Calculated properties

HSE06 band edges on the r²SCAN+rVV10 line-up run on orthorhombic (Pca2_1) HfO2(001) ferroelectric capacitor with N-terminated ZrN(111) electrodes at zero bias, 8 cation planes thick, rock-salt ZrN strained to fit the film, abrupt single-domain model, polarization counted from cubic fluorite (remark: this method missed its lab check; the electrode is strained by up to 6.9%; an electrode reconstructed) finished: EF − EV at the interface that the polarisation points towards = 1.79 eV